Calculations on antifluorite magnesium germanide (space group #225) with PBE yield an atomic volume of 22 Å3/atom. With PBE, we obtain for ordered Sn0.25Si0.75 (space group #42) an atomic volume of 25 Å3/atom. With PET-MAD-S 1.6 (machine-learned potential), we obtain for InAl3N2As2 (space group #6) an atomic volume of 17 Å3/atom. Calculations on Ga4AlP2As3 (space group #160) with PBEsol yield an atomic volume of 22 Å3/atom.